[r2SCAN with spin–orbit coupling] LaRe2Si2 (Imma), r2SCAN structure, axes a < b < c: resistivity–mean free path product for transport along a, constant-λ approximation = 22.6 ×10⁻¹⁶ Ω m², (ρ₀λ)_b, constant mean free path = 28.9 ×10⁻¹⁶ Ω m², ρ₀λ product along c (constant mean free path approximation) = 120 ×10⁻¹⁶ Ω m², ρλ product (constant mean free path, from the direction-averaged conductivity) = 34.4 ×10⁻¹⁶ Ω m²
[r2SCAN with spin–orbit coupling] TaPtTe5 (Cmcm), r2SCAN structure, axes a < b < c (remark: without dispersion, so weakly bound layers or chains may lie too far apart): resistivity–mean free path product for transport along a, constant-λ approximation = 24.8 ×10⁻¹⁶ Ω m², (ρ₀λ)_b, constant mean free path = 472 ×10⁻¹⁶ Ω m², ρ₀λ product along c (constant mean free path approximation) = 41.8 ×10⁻¹⁶ Ω m², ρλ product (constant mean free path, from the direction-averaged conductivity) = 45.2 ×10⁻¹⁶ Ω m²
[r2SCAN with spin–orbit coupling] orthorhombic Ba3Pb5 (#63), structure optimized with r2SCAN, axes chosen so that c > a > b: resistivity–mean free path product for transport along a, constant-λ approximation = 61.6 ×10⁻¹⁶ Ω m², (ρ₀λ)_b, constant mean free path = 44.1 ×10⁻¹⁶ Ω m², ρ₀λ product along c (constant mean free path approximation) = 57.0 ×10⁻¹⁶ Ω m², ρλ product (constant mean free path, from the direction-averaged conductivity) = 53.2 ×10⁻¹⁶ Ω m²
[GGA-PBEsol] orthorhombic CaRhIn4 (#51), r²SCAN geometry, b < c < a setting: resistivity–mean free path product for transport along a, constant-λ approximation = 37.3 ×10⁻¹⁶ Ω m², (ρ₀λ)_b, constant mean free path = 20.3 ×10⁻¹⁶ Ω m², ρ₀λ product along c (constant mean free path approximation) = 34.9 ×10⁻¹⁶ Ω m², ρλ product (constant mean free path, from the direction-averaged conductivity) = 28.7 ×10⁻¹⁶ Ω m²
[RPBE] orthorhombic Ti3B4 (#71) (remark: not checked against measurements): resistivity–mean free path product for transport along a, constant-λ approximation = 8.74 ×10⁻¹⁶ Ω m², (ρ₀λ)_b, constant mean free path = 19.5 ×10⁻¹⁶ Ω m², ρ₀λ product along c (constant mean free path approximation) = 21.3 ×10⁻¹⁶ Ω m², (ρ₀λ)_avg, average over transport directions, constant mean free path = 14.1 ×10⁻¹⁶ Ω m²
[r²SCAN] orthorhombic PdSn4 (#68), r²SCAN geometry, c < a < b setting: resistivity–mean free path product for transport along a, constant-λ approximation = 18.2 ×10⁻¹⁶ Ω m², (ρ₀λ)_b, constant mean free path = 21.3 ×10⁻¹⁶ Ω m², ρ₀λ product along c (constant mean free path approximation) = 18.6 ×10⁻¹⁶ Ω m², ρλ product (constant mean free path, from the direction-averaged conductivity) = 19.3 ×10⁻¹⁶ Ω m²
[RPBE] Heusler LiIrGa2 (remark: not checked against measurements): ρ₀λ figure of merit in the constant-mean-free-path approximation = 8.31 ×10⁻¹⁶ Ω m²
[r2SCAN with spin–orbit coupling] B2 ScPd, r2SCAN-relaxed structure: ρ₀λ figure of merit in the constant-mean-free-path approximation = 7.93 ×10⁻¹⁶ Ω m²
[TASK] NbIr (Pmma) (remark: not checked against measurements; the lattice has imaginary phonons at 295 K in one or more functionals): resistivity–mean free path product for transport along a, constant-λ approximation = 11.0 ×10⁻¹⁶ Ω m², (ρ₀λ)_b, constant mean free path = 6.59 ×10⁻¹⁶ Ω m², ρ₀λ product along c (constant mean free path approximation) = 8.38 ×10⁻¹⁶ Ω m², (ρ₀λ)_avg, average over transport directions, constant mean free path = 8.28 ×10⁻¹⁶ Ω m²
[r²SCAN] monoclinic zirconium tritelluride (#11), structure optimized with r2SCAN, axes chosen so that c > a > b (remark: without dispersion, so weakly bound layers or chains may lie too far apart): ρλ product (constant mean free path, from the direction-averaged conductivity) = 40.9 ×10⁻¹⁶ Ω m²
[HSE] monoclinic AuAl (#11), structure optimized with r2SCAN, axes chosen so that c > a > b: ρλ product (constant mean free path, from the direction-averaged conductivity) = 13.7 ×10⁻¹⁶ Ω m²
[GGA-PBEsol] orthorhombic TaRuSi (#46), r²SCAN geometry, c < a < b setting: resistivity–mean free path product for transport along a, constant-λ approximation = 12.5 ×10⁻¹⁶ Ω m², (ρ₀λ)_b, constant mean free path = 44.5 ×10⁻¹⁶ Ω m², ρ₀λ product along c (constant mean free path approximation) = 59.4 ×10⁻¹⁶ Ω m², ρλ product (constant mean free path, from the direction-averaged conductivity) = 25.2 ×10⁻¹⁶ Ω m²
[r2SCAN with spin–orbit coupling] orthorhombic SrAu3Al2 (#62), r²SCAN geometry, b < c < a setting: resistivity–mean free path product for transport along a, constant-λ approximation = 31.7 ×10⁻¹⁶ Ω m², (ρ₀λ)_b, constant mean free path = 25.0 ×10⁻¹⁶ Ω m², ρ₀λ product along c (constant mean free path approximation) = 26.6 ×10⁻¹⁶ Ω m², ρλ product (constant mean free path, from the direction-averaged conductivity) = 27.5 ×10⁻¹⁶ Ω m²
[RPBE] orthorhombic platinum silicide (#62) (remark: not checked against measurements; the phonons aren't converged; the lattice has imaginary phonons at 295 K in one or more functionals): resistivity–mean free path product for transport along a, constant-λ approximation = 16.0 ×10⁻¹⁶ Ω m², (ρ₀λ)_b, constant mean free path = 17.0 ×10⁻¹⁶ Ω m², ρ₀λ product along c (constant mean free path approximation) = 19.3 ×10⁻¹⁶ Ω m², (ρ₀λ)_avg, average over transport directions, constant mean free path = 17.3 ×10⁻¹⁶ Ω m²
[r²SCAN] skutterudite LaRu4P12, r2SCAN-relaxed structure: ρ₀λ figure of merit in the constant-mean-free-path approximation = 50.6 ×10⁻¹⁶ Ω m²
[r²SCAN] orthorhombic molybdenum digermanide (#62), structure optimized with r2SCAN, axes chosen so that c > a > b: resistivity–mean free path product for transport along a, constant-λ approximation = 105 ×10⁻¹⁶ Ω m², (ρ₀λ)_b, constant mean free path = 88.9 ×10⁻¹⁶ Ω m², ρ₀λ product along c (constant mean free path approximation) = 102 ×10⁻¹⁶ Ω m², ρλ product (constant mean free path, from the direction-averaged conductivity) = 98.0 ×10⁻¹⁶ Ω m²